Relaxed structures from a DFT study of these cases:
- the reaction CuCl2(PMe3)* + PMe3(g) → CuCl2(PMe3)2* at a top Cu atom (originally bonded to 3 O) on bare CuO(111)
- the reaction CuCl2(PMe3)2* + 2 H* (on O) → Cu vacancy holding 2 H + CuCl2(PMe3)2(g) at a top Cu atom (originally bonded to 3 O) on bare CuO(111)
- the reaction Cu* + 2 HCl(g) + 2 PMe3(g) → Cu vacancy holding 2 H + CuCl2(PMe3)2(g) at a top Cu atom (originally bonded to 3 O) on bare CuO(111)
- the etch reaction CuO(s) + 2 HCl(g) + 2 PMe3(g) → CuCl2(PMe3)2(g) + H2O(g) of bulk CuO (P21/c)
- a top Cu atom (originally bonded to 3 O) carrying 2 Cl and 1 PMe3 (the surface has 2 H on its O atoms) on bare CuO(111)
- a top Cu atom (originally bonded to 3 O) carrying 2 Cl and 2 PMe3 (the surface has 2 H on its O atoms) on bare CuO(111)

They can include metastable forms and reference structures, such as a clean host or a free molecule. Learned potentials proposed many of the starting structures, and made any amorphous part.

A slab (C6Cl2Cu64H20O64P2), relaxed in r2SCAN+rVV10 with the first 32 atoms held:
158
Lattice="11.4928 0 0 -4.6043 12.0532 0 0 0 27.5" pbc="T T F"
O -0.957 4.084 6
O 1.908 4.104 6.036
O 4.789 4.084 6
O 7.654 4.104 6.036
O -3.258 10.11 6.002
O -0.391 10.13 6.024
O 2.489 10.11 6.002
O 5.355 10.13 6.024
Cu 0.477 5.282 6.406
Cu 3.379 5.284 6.414
Cu 6.224 5.282 6.406
Cu 9.125 5.284 6.414
Cu -1.823 11.306 6.404
Cu 1.077 11.31 6.412
Cu 3.924 11.306 6.404
Cu 6.823 11.31 6.412
Cu 1.653 2.388 6.542
Cu 4.533 2.367 6.522
Cu 7.399 2.388 6.542
Cu 10.28 2.367 6.522
Cu -0.644 8.418 6.542
Cu 2.236 8.392 6.523
Cu 5.103 8.418 6.542
Cu 7.982 8.392 6.523
O 1.373 0.529 6.86
O 4.236 0.52 6.859
O 7.12 0.529 6.86
O 9.982 0.52 6.859
O 1.934 6.548 6.859
O 7.68 6.548 6.859
O -0.93 6.558 6.861
O 4.816 6.558 6.861
O 4.573 2.582 8.438
O 10.319 2.585 8.442
O 2.295 8.605 8.44
O 8.045 8.606 8.44
O 1.677 2.561 8.466
O 7.426 2.563 8.464
O -0.605 8.585 8.472
O 5.146 8.583 8.465
Cu 1.392 0.71 8.822
Cu 4.258 0.735 8.806
Cu 7.14 0.71 8.815
Cu 10.01 0.744 8.815
Cu -0.879 6.746 8.842
Cu 4.865 6.744 8.834
Cu 1.994 6.774 8.819
Cu 7.738 6.776 8.82
Cu 0.265 3.789 8.893
Cu 3.115 3.77 8.868
Cu 6.011 3.79 8.886
Cu 8.863 3.773 8.87
Cu -2.016 9.807 8.907
Cu 0.829 9.782 8.888
Cu 3.733 9.803 8.899
Cu 6.578 9.784 8.881
O 4.555 4.948 9.365
O -1.19 4.953 9.373
O 1.701 4.971 9.357
O 7.447 4.972 9.356
O -3.477 10.958 9.368
O -0.584 10.974 9.414
O 2.271 10.955 9.36
O 5.164 10.988 9.366
O 1.416 1.035 10.733
O 4.267 1.035 10.719
O 7.16 1.036 10.723
O 10.016 1.004 10.754
O 2.072 7.028 10.764
O 7.807 7.025 10.764
O -0.787 7.067 10.781
O 4.955 7.058 10.759
Cu -0.045 2.186 11.209
Cu 2.847 2.22 11.225
Cu 5.699 2.204 11.182
Cu 8.599 2.203 11.229
Cu 1.742 5.218 11.295
Cu 7.474 5.215 11.291
Cu -1.133 5.255 11.294
Cu 4.607 5.264 11.287
Cu -2.265 8.215 11.256
Cu 0.682 8.226 11.289
Cu 3.497 8.22 11.261
Cu 6.407 8.236 11.285
Cu 5.211 11.247 11.311
Cu -3.419 11.277 11.283
Cu 2.32 11.278 11.267
Cu -0.511 11.306 11.351
O 1.381 3.388 11.68
O 4.283 3.419 11.657
O 7.134 3.38 11.671
O 10.031 3.407 11.651
O 4.941 9.413 11.698
O 7.835 9.44 11.745
O -0.791 9.443 11.789
O 2.099 9.444 11.763
H -0.827 9.35 12.766
O -3.323 11.541 13.185
O 2.323 11.589 13.172
O -0.394 11.695 13.19
O -1.123 5.405 13.266
O 1.791 5.416 13.258
O 4.623 5.444 13.261
O 7.478 5.401 13.258
O 5.269 11.483 13.267
Cu 10.123 3.549 13.578
Cu 1.499 3.582 13.604
Cu 4.396 3.604 13.588
Cu 7.179 3.57 13.595
Cu 4.956 9.638 13.61
Cu -0.142 0.692 13.723
Cu 2.725 0.73 13.693
Cu 8.437 0.695 13.713
Cu 5.587 0.762 13.697
Cu 0.342 6.647 13.674
Cu 8.92 6.643 13.676
Cu 3.222 6.728 13.686
Cu 6.055 6.701 13.683
Cu -3.517 9.654 13.698
Cu 1.967 9.705 13.697
O 1.754 7.847 13.996
O 7.521 7.839 13.992
O -1.111 7.892 13.971
O 9.909 1.853 14.142
O 4.664 7.912 14.108
O 1.3 1.879 14.183
O 4.223 1.907 14.213
O 6.996 1.864 14.204
H -1.182 8.394 14.799
Cl -2.706 10.071 15.77
Cl 1.556 10.403 15.782
H -1.33 6.55 16.188
H 2.287 1.301 16.424
H 5.137 1.599 16.405
H 1.451 7.331 16.365
Cu -0.553 10.184 16.877
C -1.548 6.85 17.215
H -2.564 7.248 17.236
C 1.25 7.34 17.44
C 2.355 1.069 17.49
C 5.189 1.329 17.461
H 6.166 0.883 17.648
P -0.36 8.141 17.73
P 3.874 0.125 17.829
H 1.483 0.467 17.752
H 1.269 6.325 17.844
H -1.475 5.971 17.858
H 2.037 7.936 17.904
H 2.345 2.001 18.06
H 5.07 2.229 18.069
C -0.524 8.076 19.551
C 3.897 0.07 19.658
H -1.521 8.414 19.836
H -0.367 7.063 19.93
H 0.207 8.746 20.005
H -1.526 11.498 20.016
H 0.232 11.684 19.995
H 3.797 1.071 20.086

A slab (C6Cl2Cu64H20O64P2), relaxed in r2SCAN+rVV10 with the first 32 atoms held:
158
Lattice="11.4928 0 0 -4.6043 12.0532 0 0 0 27.5" pbc="T T F"
O -0.957 4.084 6
O 1.908 4.104 6.036
O 4.789 4.084 6
O 7.654 4.104 6.036
O -3.258 10.11 6.002
O -0.391 10.13 6.024
O 2.489 10.11 6.002
O 5.355 10.13 6.024
Cu 0.477 5.282 6.406
Cu 3.379 5.284 6.414
Cu 6.224 5.282 6.406
Cu 9.125 5.284 6.414
Cu -1.823 11.306 6.404
Cu 1.077 11.31 6.412
Cu 3.924 11.306 6.404
Cu 6.823 11.31 6.412
Cu 1.653 2.388 6.542
Cu 4.533 2.367 6.522
Cu 7.399 2.388 6.542
Cu 10.28 2.367 6.522
Cu -0.644 8.418 6.542
Cu 2.236 8.392 6.523
Cu 5.103 8.418 6.542
Cu 7.982 8.392 6.523
O 1.373 0.529 6.86
O 4.236 0.52 6.859
O 7.12 0.529 6.86
O 9.982 0.52 6.859
O 1.934 6.548 6.859
O 7.68 6.548 6.859
O -0.93 6.558 6.861
O 4.816 6.558 6.861
O 4.577 2.575 8.445
O 10.321 2.583 8.443
O 2.295 8.614 8.437
O 8.046 8.605 8.442
O 1.678 2.56 8.465
O 7.427 2.566 8.465
O -0.599 8.584 8.464
O 5.145 8.587 8.464
Cu 1.398 0.704 8.815
Cu 4.265 0.726 8.819
Cu 7.143 0.712 8.815
Cu 10.015 0.743 8.814
Cu -0.879 6.749 8.838
Cu 4.864 6.748 8.828
Cu 1.986 6.787 8.819
Cu 7.742 6.781 8.83
Cu 0.269 3.791 8.885
Cu 3.117 3.768 8.86
Cu 6.014 3.791 8.885
Cu 8.863 3.774 8.867
Cu -2.009 9.797 8.921
Cu 0.828 9.784 8.896
Cu 3.732 9.808 8.898
Cu 6.58 9.784 8.877
O 1.705 4.978 9.341
O -1.189 4.952 9.359
O 4.555 4.951 9.352
O 7.449 4.979 9.361
O -3.475 10.949 9.372
O -0.585 10.973 9.416
O 2.272 10.96 9.363
O 5.167 10.987 9.367
O 1.435 1.028 10.72
O 4.287 0.993 10.745
O 7.176 1.038 10.725
O 10.032 0.998 10.756
O 7.82 7.045 10.79
O -0.786 7.058 10.768
O 2.044 7.053 10.758
O 4.95 7.063 10.754
Cu -0.024 2.182 11.195
Cu 2.87 2.204 11.209
Cu 5.713 2.192 11.178
Cu 8.613 2.202 11.224
Cu -1.114 5.247 11.273
Cu 1.755 5.23 11.271
Cu 7.494 5.226 11.292
Cu 4.618 5.259 11.265
Cu 3.479 8.224 11.255
Cu 6.405 8.244 11.275
Cu -2.232 8.257 11.266
Cu 0.64 8.274 11.292
Cu 5.22 11.241 11.309
Cu -3.398 11.272 11.273
Cu 2.325 11.285 11.27
Cu -0.515 11.226 11.379
O 4.303 3.409 11.639
O 10.049 3.397 11.64
O 1.406 3.39 11.655
O 7.148 3.389 11.675
O 4.935 9.408 11.701
O -0.802 9.405 11.784
O 7.826 9.438 11.81
O 2.099 9.46 11.766
O -1.052 5.362 13.247
O 1.852 5.421 13.226
O 4.656 5.431 13.234
O -3.27 11.598 13.16
O 2.342 11.595 13.181
O -0.365 11.708 13.203
O 7.535 5.436 13.272
O 5.301 11.472 13.268
H -0.966 8.591 13.502
Cu -1.33 3.516 13.566
Cu 1.547 3.598 13.575
Cu 4.421 3.586 13.568
Cu 7.239 3.586 13.591
Cu 0.404 6.637 13.642
Cu 4.972 9.633 13.61
Cu -0.111 0.704 13.72
Cu 8.468 0.686 13.714
Cu 2.771 0.763 13.681
Cu 5.614 0.775 13.697
Cu -2.459 6.604 13.667
Cu 3.271 6.732 13.671
Cu 6.079 6.66 13.701
Cu 1.96 9.708 13.692
Cu -3.43 9.771 13.712
O 1.809 7.847 13.984
O -1.042 7.808 14.09
O 4.727 7.897 14.129
O 9.938 1.837 14.167
O 1.333 1.904 14.164
O 7.039 1.882 14.178
O 7.598 7.879 14.204
O 4.256 1.917 14.251
H 7.635 7.994 15.168
Cl -2.859 10.199 15.838
Cl 1.555 10.37 15.798
H 2.398 1.675 16.293
H -0.67 6.707 16.287
H 0.99 7.302 16.301
H 5.317 1.778 16.352
Cu -0.629 10.409 16.812
C 0.147 7.019 16.937
C 2.444 1.43 17.355
C 5.303 1.491 17.404
H 1.533 0.885 17.606
H 6.233 0.966 17.625
H 0.426 6.198 17.602
P 3.89 0.381 17.699
H 2.489 2.354 17.938
P -0.384 8.481 17.886
H 5.227 2.387 18.025
H -2.647 7.688 18.151
H 1.854 8.885 18.667
C -1.809 7.842 18.833
C 0.926 8.583 19.155
H -1.573 6.9 19.334
C 3.861 0.296 19.529
H -2.115 8.579 19.576
H 1.076 7.624 19.656
H 0.665 9.339 19.897
H -1.601 11.759 19.855
H 0.165 11.862 19.884
H 3.798 1.294 19.97

A slab (C6Cl2Cu64H20O64P2), relaxed in r2SCAN+rVV10 with the first 32 atoms held:
158
Lattice="11.4928 0 0 -4.6043 12.0532 0 0 0 27.5" pbc="T T F"
O -0.957 4.084 6
O 1.908 4.104 6.036
O 4.789 4.084 6
O 7.654 4.104 6.036
O -3.258 10.11 6.002
O -0.391 10.13 6.024
O 2.489 10.11 6.002
O 5.355 10.13 6.024
Cu 0.477 5.282 6.406
Cu 3.379 5.284 6.414
Cu 6.224 5.282 6.406
Cu 9.125 5.284 6.414
Cu -1.823 11.306 6.404
Cu 1.077 11.31 6.412
Cu 3.924 11.306 6.404
Cu 6.823 11.31 6.412
Cu 1.653 2.388 6.542
Cu 4.533 2.367 6.522
Cu 7.399 2.388 6.542
Cu 10.28 2.367 6.522
Cu -0.644 8.418 6.542
Cu 2.236 8.392 6.523
Cu 5.103 8.418 6.542
Cu 7.982 8.392 6.523
O 1.373 0.529 6.86
O 4.236 0.52 6.859
O 7.12 0.529 6.86
O 9.982 0.52 6.859
O 1.934 6.548 6.859
O 7.68 6.548 6.859
O -0.93 6.558 6.861
O 4.816 6.558 6.861
O 4.57 2.578 8.446
O 10.319 2.581 8.442
O 2.29 8.609 8.439
O 8.04 8.61 8.437
O 1.676 2.567 8.464
O 7.421 2.565 8.464
O -0.606 8.577 8.466
O 5.14 8.587 8.464
Cu 1.396 0.715 8.814
Cu 4.259 0.73 8.82
Cu 7.137 0.714 8.815
Cu 10.01 0.744 8.815
Cu -0.887 6.739 8.846
Cu 4.856 6.748 8.832
Cu 1.981 6.782 8.825
Cu 7.734 6.782 8.82
Cu 0.263 3.79 8.894
Cu 3.113 3.772 8.869
Cu 6.008 3.792 8.886
Cu 8.859 3.772 8.869
Cu -2.014 9.8 8.912
Cu 0.821 9.78 8.892
Cu 3.726 9.805 8.897
Cu 6.574 9.787 8.874
O -1.195 4.943 9.37
O 1.699 4.977 9.357
O 4.552 4.952 9.362
O 7.443 4.978 9.351
O -3.48 10.961 9.353
O -0.589 10.975 9.409
O 2.265 10.958 9.357
O 5.159 10.989 9.366
O 1.422 1.038 10.724
O 4.274 0.996 10.748
O 7.165 1.038 10.726
O 10.02 1.002 10.76
O -0.804 7.044 10.774
O 2.034 7.049 10.769
O 7.803 7.047 10.76
O 4.931 7.07 10.757
Cu -0.04 2.195 11.195
Cu 2.859 2.207 11.226
Cu 5.702 2.196 11.181
Cu 8.605 2.219 11.216
Cu -2.25 8.252 11.245
Cu -1.146 5.225 11.299
Cu 1.737 5.228 11.292
Cu 7.484 5.234 11.284
Cu 4.608 5.268 11.279
Cu 3.466 8.229 11.262
Cu 6.391 8.243 11.272
Cu 0.622 8.264 11.282
Cu -3.412 11.279 11.253
Cu 2.303 11.282 11.257
Cu 5.198 11.252 11.307
Cu -0.534 11.225 11.367
O 4.293 3.416 11.649
O 1.397 3.387 11.672
O 7.134 3.395 11.661
O 10.042 3.371 11.684
O 4.922 9.423 11.705
O 7.812 9.454 11.747
O -0.818 9.404 11.758
O 2.077 9.457 11.766
O -3.318 11.54 13.153
O 2.288 11.586 13.17
O -0.393 11.694 13.197
O 1.796 5.419 13.255
O 7.515 5.444 13.252
O -1.119 5.455 13.258
O 4.643 5.456 13.252
O 5.25 11.523 13.285
H -0.986 8.644 13.456
Cu 1.466 3.592 13.601
Cu 4.406 3.618 13.573
Cu 7.234 3.602 13.586
Cu -2.531 6.701 13.638
Cu 0.354 6.675 13.641
Cu 4.956 9.652 13.611
Cu -0.116 0.657 13.732
Cu 2.727 0.735 13.674
Cu 8.389 0.66 13.719
Cu 5.572 0.779 13.683
Cu -1.338 3.664 13.705
Cu 3.239 6.734 13.676
Cu 6.076 6.725 13.669
Cu -3.543 9.678 13.665
Cu 1.911 9.701 13.685
O 1.776 7.849 13.997
O 7.553 7.871 13.969
O -1.074 7.887 14.078
O 4.681 7.927 14.107
O 1.284 1.872 14.183
O 4.215 1.926 14.204
O 7.008 1.879 14.185
O 9.908 1.884 14.371
H 9.903 1.898 15.336
Cl -2.999 10.176 15.78
Cl 1.477 10.396 15.795
H -1.464 6.378 15.988
H 1.239 7.308 16.219
H 2.183 1.506 16.32
H 5.103 1.688 16.327
H 8.679 7.325 16.621
Cu -0.769 10.226 16.556
C -1.86 6.864 16.88
C 0.94 7.308 17.272
C 2.269 1.201 17.365
C 5.121 1.328 17.357
P -0.67 8.138 17.423
H 6.068 0.815 17.524
P 3.745 0.166 17.602
H 1.381 0.619 17.615
H -2.001 6.113 17.661
H 0.898 6.288 17.663
H 1.693 7.88 17.816
H 2.32 2.089 18.001
H 5.031 2.176 18.042
C -0.948 8.145 19.235
H -1.959 8.5 19.443
C -0.844 11.981 19.417
H -0.829 7.144 19.657
H -0.24 8.822 19.714
H -1.688 11.357 19.714
H 0.077 11.476 19.71
H 3.698 0.887 19.938
